At the r2SCAN on HSE06 geometries level, Ca at the Al position next to F at the O position in alpha-aluminium oxide (charge -1, spin 1/2, about C1 symmetry, nucleus: Al with 5 O at 1.81 to 2.04 Å, 2.72 Å from the atom with the most spin) (remark: this charge is never the stable one; the isotropic part lacks core polarization) shows an isotropic ²⁷Al hyperfine coupling a of 134 MHz and an axial ²⁷Al hyperfine coupling b (A∥ = a + 2b) of 8.29 MHz. At the r2SCAN on HSE06 geometries level, Sc on Al's site next to interstitial N in wurtzite AlN in P63mc (charge +2, spin 1/2, about Cs symmetry, nucleus: Al with 4 N at 1.86 to 1.92 Å, 3.37 Å from the atom with the most spin, mean of 2 alike) (remark: the isotropic part lacks core polarization) shows an isotropic ²⁷Al hyperfine coupling a of 2.77 MHz and an axial ²⁷Al hyperfine coupling b (A∥ = a + 2b) of 0.36 MHz.